Calculated properties

[G0W0@ωB97X-D3(BJ)//ωB97X-D3(BJ)] gaseous GeF2, name: difluorogermylene (remark: not checked against measurements): EB of occupied level 6 (numbered from the HOMO, degenerate levels grouped) = 36.2 eV
[G0W0@ωB97X-D3(BJ)//ωB97X-D3(BJ)] gaseous B(CF3)3, name: tris(trifluoromethyl)borane (remark: not checked against measurements): EB of occupied level 6 (numbered from the HOMO, degenerate levels grouped) = 20.3 eV, EB of occupied level 7 (numbered from the HOMO, degenerate levels grouped) = 20.9 eV, EB of occupied level 8 (numbered from the HOMO, degenerate levels grouped) = 21.1 eV, EB of occupied level 9 (numbered from the HOMO, degenerate levels grouped) = 22.2 eV, EB of occupied level 10 (numbered from the HOMO, degenerate levels grouped) = 24.3 eV, EB of occupied level 11 (numbered from the HOMO, degenerate levels grouped) = 25.3 eV